Crystal  Symmetry  Method  Crystallographic density D$_x$ [g/cc]  Energy relative to the most stable decomposition products [meV/atom]
manganese monochloride  Pm$\bar{3}$m  r2SCAN+U+rVV10  3.49  896